Calculated properties

[r²SCAN] substitutional C on an Si site at the coincidence interface between tetragonal MoSi2(110) and TiN(001), area per solute 1.06 nm², supercell with 6:12 surface cells, rotation angle 1.7°, in-plane strains in TiN of 2.7% and -3.8% (remark: this method missed its lab check; an idealized interface, with no sites tried inside the TiN): change in Griffith work of interfacial separation per solute atom (Rice-Wang, negative if embrittling), solute on the TiN fracture surface = 1.78 eV, ΔW_sep (solute on the TiN fracture surface) = 0.27 J m-2
[DD-PBE0 on HSE06 geometries] AlN, calcium-zinc pair (Ca_Al–Zn_Al), charge +1, spin 3/2, about Cs symmetry, nucleus: Al with 4 N at 1.86 to 1.90 Å, 1.9 Å from the atom with the most spin, mean of 2 alike, the higher in isotropic coupling's size of 2 such (remark: a state with opposed spins is lower; the ground state is unsure): quadrupole coupling constant CQ(²⁷Al) = 6.17 MHz, integrated spin magnetization in the atom's Voronoi volume = -0.005 electrons
[RPBE//rev-vdW-DF2] surface decomposition of Rh(CH2CHCH)* to Rh* + CH2CHCH* over Rh(100): energy barrier for the surface reaction from the adsorbed initial state = 0.40 eV
[rev-vdW-DF2] (0001)-oriented β-Si3N4 with 6.0 NH2 and 6.0 NH surface species per nm², band of the rock of NH2 bonded to Si (mixed with the Si-N stretch of NH bonded to Hf and Si; the lower in wavenumber of 2 such; one mode per cell) at the reacting site after the step N-H* + HfCp(NMe2)3 → N-Hf(C5H5)(NMe2)2* + HNMe2, in-plane cell area of 1.5 nm² (remark: such values missed their lab check in r2SCAN+rVV10; the product may have lower forms): harmonic vibrational wavenumber ν̃ = 855 cm⁻¹
[HISS] beta-Ga2O3, gallium-site potassium (K_Ga), 6-fold O-coordinated Ga site, mean distance 2.00 Å, total magnetic moment 0 μB for q = 0 and 1 μB for q = -1 (remark: one charge is never the lowest (negative U); this method missed its lab check): (1−/0) level relative to the valence band maximum = 2.19 eV, (1−/0) level's depth below the conduction band minimum = 3.20 eV
[CCSD(T)//ωB97X-D3(BJ)] the gas-phase protolysis SiH(CH3)2(N(CH3)2) + H2 → SiH2(CH3)(N(CH3)2) + CH4 (remark: the same calculation in ωB97M-V missed its lab check on activation energies): enthalpy of activation at 298 K (singlet pathway, from separated reactants) = 276.3 kJ mol⁻¹
[r²SCAN] GaP [F-43m], Zn_i at the P-terminated core of the Lomer dislocation, Burgers vector 1/2⟨110⟩, line along ⟨110⟩, glide plane (001), core structure: 5/7 ring, one defect per 15.4 Å of line (remark: this method missed its lab check in Si; may be much too strong, as the cell's other dislocations add to the shear; the crystal between the cell's cores is strongly sheared): defect–dislocation binding energy at EF = EV + 0.34 eV, positive for attraction = 0.50 eV, defect–dislocation binding energy at EF = EV + 1.14 eV, positive for attraction = 2.26 eV
[HSE] α-Al2O3 [R-3c], carbon-gallium pair (C_O–Ga_Al), charge +3, spin 1/2, about C1 symmetry, nucleus: C with 2 O at 1.40 to 1.42 Å, 1 Ga at 2.12 Å and 1 Al at 2.16 Å, part of the defect and with the most spin: smallest-magnitude principal value of the ¹³C hyperfine tensor = 24.7 MHz, intermediate-magnitude principal value of the ¹³C hyperfine tensor = 27.7 MHz, ¹³C hyperfine tensor eigenvalue with the largest absolute value = 233 MHz, core-polarization contribution to the ¹³C isotropic hyperfine coupling constant = -78.4 MHz
[HSE] Ge, vanadium interstitial, a = a_exp, q = +2, S = 3/2, nearly Td: net unpaired spin on all germanium atoms combined = 0.38 electrons, net unpaired spin on all vanadium atoms combined = 2.62 electrons
[HSE06+D3(BJ)] S vacancy decorated with 2 H atoms in the interfacial region of amorphous HfO2 on monolayer MoS2, 1.5 Å inside the MoS2 monolayer, measured from interface 1 (remark: one site in one model; its depth differs with its charge): net spin magnetic moment in charge state -1 = 1 μ_B, Hirshfeld spin on the main spin-bearing atom, Mo, q = -1 = 0.69 μ_B
[PBEsol on HSE06 geometries] rutile SnO2 [P42/mnm], Ga on Sn's site next to a vacancy of O, charge +2, spin 1/2, about Cs symmetry, nucleus: Ga with 5 O at 1.84 to 2.19 Å, part of the defect, 2.19 Å from the atom with the most spin (remark: the isotropic part lacks core polarization): isotropic hf interaction constant a of ⁶⁹Ga = -37.8 MHz, axial hyperfine coupling constant b of ⁶⁹Ga (with A∥ = a + 2b) = -0.93 MHz
[r²SCAN] monoclinic HfO2 [P2_1/c], rhodium interstitial (Rh_i), charge-state-specific ground-state geometry (remark: not checked against measurements): (1−/1+) level relative to the valence band maximum = 3.38 eV, rate of change with pressure of ET − EV for the (+1/-1) level = -1 meV/GPa, ∂(E_CBM − ε(+1/-1))/∂P = 7 meV/GPa